Sr₃Fe₂O₅ (Immm), start: r²SCAN+U by G₀W₀@r2SCAN+U => G0W0(r2SCAN+U) quasiparticle gap 1.84 eV, spin-conserving Eg^dir (G0W0/r²SCAN+U) 1.88 eV, conduction-band-edge exchange splitting Δex (G₀W₀/r²SCAN+U) 0.00 eV, spin splitting ΔE_VBM (G₀W₀/r²SCAN+U) 0.00 eV